compound & space group & system & theory & remark & result \\
\hline
polar orthorhombic (Pca21) Hf0.5Zr0.5O2 with Mg on 6.25% of the cation sites and compensating vacancies on 3.12% of the O sites & - & (111) film at -2% biaxial strain, one quasi-random Hf15Zr15Mg2O62 cell, uniform polarization reversal with oxygen crossing the cation planes, through Pbcm & DFT-PBEsol & the same calculation in r2SCAN+rVV10 missed its lab check; real films switch at far lower fields & Ec,int from the path's maximum slope, forward direction 21.2 MV/cm; backward intrinsic coercive field (maximum-slope estimate from the switching path) 15.9 MV/cm \\
GaSb & #216 & under hydrostatic tension & DFT-PBEsol & not checked against measurements & σ_ideal in hydrostatic tension (true stress, first peak) 7.81 GPa; nominal mean linear strain at the stress peak 14 % \\
W diffusion in fcc Rh (bulk) & - & - & DFT-PBEsol & the same calculation in r2SCAN missed its lab check & ΔE_sub of W relative to the most stable W state there 0.00 eV; substitutional tungsten–rhodium vacancy pair energy relative to the most stable tungsten state there 1.96 eV \\
gaseous MnCp(CO)2(PF3) & - & name: dicarbonyl(cyclopentadienyl)(trifluorophosphine)manganese & ωB97M-V//ωB97X-D3(BJ) & not checked against measurements; the double hybrid and the other functionals disagree & vertical ionization potential 7.94 eV; IP_ad 7.42 eV; AEA 0.32 eV; E(neutral) − E(anion) at the anion's equilibrium geometry 0.85 eV \\
Si vacancy near the interface of a SiO2 layer on 4H-SiC(11-20) & - & 6.8 Å inside the 4H-SiC as measured from interface 1, site with 4 bonds to C & DFT (r2SCAN) & one site in one model; a metastable level in HSE06; the defect moves or rebonds away from this site; the same calculation in HSE06 missed its lab check & (+1/-1) charge transition level above the VBM of 4H-SiC 1.47 eV \\
diamond(100) slab with Cl surface coverage of 7.9 atoms per square nanometre, built from the bare (2×1) surface with symmetric dimers & - & reaction 1/2 Cl2(g) → Cl(surface), lateral cell area of 1.01 nm² & RPBE//r2SCAN+rVV10 & r2SCAN+rVV10 missed its lab check on metals; r2SCAN+rVV10's magnetism here may be an artefact & mean energy of reaction for building up this coverage from zero -1.52 eV; average reaction energy from 4.0 per nm² to this coverage -1.36 eV \\
Si-O bond cleavage of cluster Si(CF3)(OH)2-OSiH3 (modelling a low-k film or a silane monolayer) by aqueous HF & - & microsolvated by 3 extra waters, 1 mol/L etchant, associative route & LC-ωPBE-D3(BJ)/SMD//B3LYP-D4 & this method missed its lab check & Gibbs free energy of association of the separated reactants into the reactant complex at 25 °C 14.9 kJ/mol; Gibbs energy change at 25 °C on going from the separated reactants to transition state 1 (Si-F formation accompanied by 2 H transfers) 31.8 kJ/mol; relative Gibbs energy of intermediate 1 (adduct, 25 °C, separated reactants = 0) 15.0 kJ/mol; free energy of intermediate 2 (an adduct) with respect to the isolated reactants at 25 °C 30.8 kJ/mol; relative free energy of the product complex (PC) at 25 °C, with the sum of the isolated reactants set to zero 23.3 kJ/mol \\
wurtzite AlN & P63mc & vacancy of Al next to a vacancy of N, net spin 1 μB at charge +1 and 0 μB at charge 0, in a metastable form at charge 0 & HISS & from an extrapolated curve; such barriers missed their lab check, and real ones can be far lower & hole capture barrier Eb (classical, CCD, initial charge state q = 0) 0.59 eV \\
a free-standing (011) film of 12 cation layers cut from polar orthorhombic (Pca21) HfO2 & - & polar axis c, bare & PBEsol on r2SCAN+rVV10 geometries & not checked against measurements; it may have no barrier to the lower form; only metastable & E_vac(P+ face) − E_vac(P− face) -3.19 eV \\
amorphous indium-zinc oxide (5:1 In:Zn) & - & Zn atom (bonded to 4 O; to 5 O without the defect; 3.29 Å from the defect) at interstitial H (charge -1; as H on metal; nearest metals In at 1.8 Å, Zn at 1.9 Å, In at 2.8 Å, Zn at 2.9 Å and In at 2.9 Å) & DFT (r2SCAN) & not checked against measurements; a learned potential made the glass; usually not the lowest form at this charge; without the cell's charged background, about 0.2 eV higher per unit of positive charge; with the core hole its sign may differ & initial-state contribution to the Zn 1s binding energy shift from the average over Zn atoms in the defect-free film 0.01 eV; initial-state ΔBE(Zn 1s) vs. the same atom without the defect -0.07 eV \\
zinc-doped Hf0.5Zr0.5O2 in the polar Pca2_1 phase, Zn on 3.12% of cation sites with compensating V_O on 1.56% of O sites & - & (001) thin film, in-plane biaxial strain 0%, one Zr16Hf15ZnO63 quasirandom supercell, homogeneous ferroelectric switching with the path passing through the tetragonal polymorph & r2SCAN+rVV10 & - & mean anion shift relative to the cation sublattice 0.536 Å; effective charge of an anion over its travel -1.96 e \\
gas-phase ligand exchange Ni(Me-amd)2 + AlH3 → NiH(Me-amd) + AlH2(Me-amd) & - & Me-amd: N,N'-dimethylacetamidinate & ωB97X-D3(BJ) & spin-contaminated & S(TS) − ΣS(isolated starting reactants) at 298 K and 1 bar for step 1 of 2 on the singlet path -167.1 J/(mol K); zero-point part of the activation enthalpy with respect to the separated reactants in step 1 of the 2-step singlet mechanism 12.1 kJ/mol \\
amorphous In-Ga-Zn-O (In:Ga:Zn = 5:1:6) & - & O atom (bonded to 2 In and 2 Zn; 3.05 Å from the defect) at interstitial H (charge -1; as a hydroxyl; nearest metals In at 2.6 Å, In at 2.6 Å, In at 2.6 Å, Ga at 2.7 Å and Zn at 2.9 Å) & HSE06 on r2SCAN geometries & such values missed their lab check; a learned potential made the glass; it may ionize in a larger cell; metals trap two of the electrons, and in HSE06 such forms are almost never as stable as charge +1; includes a lasting rearrangement of the glass & ¹⁷O quadrupole coupling constant (C_Q) 2.93 MHz \\
Y2O3 & #206 & bixbyite, tensile strain along [100] with the remaining stresses zero & DFT (r2SCAN) & not checked against measurements; approximate; only a few wavevectors were tested & soft-phonon-limited theoretical strength (true stress) 34.4 GPa; critical engineering tensile strain εc for the first lattice instability 18.5 % \\
gas-phase ligand-exchange reaction GeH4 + AlI3 → GeH3I + AlHI2 & - & - & ωB97X-D3(BJ) & - & entropy change of the reaction at 298 K and 1 bar 26.0 J/(mol K); zero-point energy correction to the reaction enthalpy -0.2 kJ/mol \\
extra Co atom in amorphous sp²-bonded BN & - & charge -1, Fermi level at the gap centre, ⟨lowest-energy site⟩ averaged over the simulation cells & HSE06 on r2SCAN geometries & not checked against measurements; the glass is a bond-switching model; the guest binds to a flaw of the glass in some cells; the glass settled further in some cells & E_sol (ref. free Co atom) -2.85 eV \\
gas-phase proton-transfer reaction Nb(NH2)3Cl2 + NH3 → Nb(NH2)4Cl + HCl & - & - & PW6B95-D3(BJ)//ωB97X-D3(BJ) & the same calculation in ωB97M-V missed its lab check on transition metals' reaction enthalpies & enthalpy change from reactants to products at 298 K 67.2 kJ/mol \\
gaseous Rh(CO)(PH3) & - & name: carbonyl(phosphine)rhodium & binary-encounter-Bethe (BEB) theory on G0W0 levels//ωB97X-D3(BJ) & not checked against measurements & peak value of the total electron ionisation cross-section Q_ion 15.7 Å²; peak position of the electron-impact ionization cross section 71 eV \\
bare (10-10) facet of hexagonal wurtzite ZnO & - & surface Zn atom (bonded to 3 O, and to F of the adsorbate; level with the adsorbate-free surface's top heavy atom) beside the adsorbed product of the step WF6 → WF5* + F*, adsorption density 0.75 nm⁻² & PBEsol ΔSCF on r2SCAN+rVV10 geometries & its lab check passed, but had no case like this; its calibration, in a metal, may not carry over; the product may have lower forms & BE(Zn 2p3/2) relative to E_vac of the surface prior to adsorption (single-line experimental calibration) 1026.26 eV \\
BaF2(111) & - & reaction Ba(py)* + pyridine(g) → Ba(py)2* (py = pyridine) at a top Ba atom (originally bonded to 7 F), 1.48 nm² cell & rev-vdW-DF2//r2SCAN+rVV10 & not checked against measurements; a state may be metastable & reaction energy of the ligand uptake step -0.41 eV \\
rutile TiO2 & - & H_i–Mg_Ti complex, charge state -1 & DFT (r2SCAN) & such values missed their lab check, which had only other elements & Ti 2p binding energy shift relative to defect-free bulk in the initial-state approximation (single atom 2.5 Å from the defect centre) -0.18 eV; initial-state contribution to the Ti 2p XPS binding-energy shift from the pristine crystal, averaged over 2 atoms 2.9 Å from the defect centre -0.16 eV; Ti 2p binding energy shift relative to defect-free bulk in the initial-state approximation (single atom 3.8 Å from the defect centre) -0.21 eV \\
heavily Zn-doped γ-InSe (R3m), [Zn] = 1.1×10²¹ cm⁻³ (6.25% of In sites) & - & bulk layered crystal, periodic array of neutral dopants, site beside 3 Se and 1 In (in its layer's lower half, along z), at the undoped r2SCAN+rVV10 lattice, site symmetry 3m & r2SCAN+rVV10 & not checked against measurements; another form is close in energy, and other methods may prefer it & mean linear eigenstrain of the cell -0.571 %; Δc/c upon cell relaxation -2.006 %; stress-free strain perpendicular to c 0.147 %; doping-induced linear strain coefficient β (ε = βN) -5.38 Å^3; calculated lattice-strain component of ΔEg upon doping -0.131 eV \\
amorphous indium-zinc oxide (1:5 In:Zn) & - & In atom (bonded to 6 O; 3.31 Å from the defect) at an O vacancy holding two H (charge +2; as one H on metal and a hydroxyl; the missing O was bonded to 2 In and 2 Zn; nearest metals Zn at 1.9 Å, Zn at 1.9 Å, In at 2.6 Å, In at 2.9 Å and Zn at 3.3 Å) & LAK on r2SCAN geometries & such values missed their lab check, which had only other elements; a learned potential made the glass & indium-115 quadrupolar coupling C_Q -273 MHz \\
Ge(111), with one H on each top Ge atom, after replacing 7.2 H per nm² by F & - & 1.25 nm² cell & HSE06//r2SCAN+rVV10 & r2SCAN+rVV10 missed its lab check on level shifts & ΔE_vac vs. the unmodified surface (referenced to the potential deep in the slab) 2.97 eV \\
interstitially incorporated W in amorphous Si2N2O & - & q = 0 e, averaged over the simulation cells & DFT (r2SCAN) & a learned potential made the glass & Bader atomic charge of W at the TS of the hop 0.83 e; net spin moment at the transition state of migration 2 μB; shortest interatomic distance to W at the migration transition state 1.97 Å; elastic strain energy of the glass network at the migration transition state 5.08 eV \\
hydrogen-passivated silicon (110) surface outside the reaction site & - & reaction Cl* + H* → HCl(g) (recombinative desorption) at two top atoms that face each other across a trough (Si-Cl and Si-H), 1.25 nm² slab cell & r2SCAN+rVV10 & not checked against measurements & net reaction energy to the desorbed, separated products 3.12 eV; reaction energy to the adsorbed products, before desorption 2.89 eV; energy required to desorb the gaseous product 0.22 eV \\
H interstitial in amorphous In-Ga-Zn-O (In:Ga:Zn = 1:1:2) & - & mean over samples & HSE06 + transition-state theory with r2SCAN prefactors & a learned potential made the glass; the activation energy is too high, to judge by measurements & base-10 logarithm of the defect diffusivity in cm²/s at 100 °C in the +1 charge state -17.4; base-10 logarithm of the defect diffusivity in cm²/s at 200 °C in the +1 charge state -14.0 \\
Ga2O3 (amorphous) & - & O atom (bonded to 3 Ga at 1.82 to 1.95 Å), pristine structure from quench run 6 & r2SCAN with semicore states & such values missed their lab check; a learned potential made the glass & ¹⁷O quadrupole coupling constant (C_Q) 4.65 MHz \\
Pt & #225 & Ar_i defect, ground-state configuration, Ar kicks out Pt and occupies its site, 13 Pt neighbours, host Pt off lattice sites, μ_Ar from Ar(g) & PBEsol on rescaled r2SCAN geometries & not checked against measurements; run without spin, though r2SCAN would give the crystal moments; the small cell strains the interstitial, raising its energy & energy of solution ΔE_sol (ZPE not included) 11.16 eV; ΔE_sol (with r2SCAN ZPE correction) 11.20 eV \\
Al(001)/PbTiO3(001)/SrRuO3(001) capacitor, listed top to bottom, with SrO-ended SrRuO3 and tetragonal P4mm PbTiO3, in short circuit & - & 17 cation planes, TiO2-terminated, cubic perovskite SrRuO3 and fcc Al electrodes strained to the film, abrupt single-domain model, P down, away from the top interface & LDA on r2SCAN+rVV10 geometries & not checked against measurements; an electrode reconstructed; carriers spilled into the film in r2SCAN+rVV10, so barriers and fields reflect a pinned band edge, not the interface & out-of-plane electric field Ez inside the film (negative if antiparallel to P) -0.2 MV/cm \\
bare hexagonal La2O3(0001) & - & band of the antisymmetric Si-C stretch of CH3 bonded to Si (mixed with the rock of CH3 bonded to Si; 2 modes per cell) at the reacting site after the step SiMe3(NMe2) → SiMe3* + NMe2*, 1.2 nm² cell & DFT-PBEsol & not checked against measurements; the product may have lower forms; rough, from few k-points & IR intensity per cell summed over both in-plane directions 2.1 km/mol \\
Cl-covered Si0.5Ge0.5(100) surface (2×1, 1 Cl on each dimer atom) & - & etch step (*Ge)2(*GeCl)SiCl + H(g) → (*Ge)2SiHCl + *GeCl• (H• breaking the Si-Ge dimer bond, from the Si side), reactive Si starting with Cl, Ge, Ge, Ge neighbours at 2.04, 2.38, 2.39, 2.46 Å, losing its 2.46 Å bond, 1.22 nm² simulation cell & rev-vdW-DF2//r2SCAN+rVV10 & not checked against measurements; one random arrangement of the alloy & ΔE (separated reactants → product) -1.57 eV \\